Q: What does vdW-DF3-opt2 give for Pb4Se2STe (Cm)?
A: The energy of mixing from Pb4S3Te and Pb4Se3Te in the C2/m structure is 0.436 meV/atom.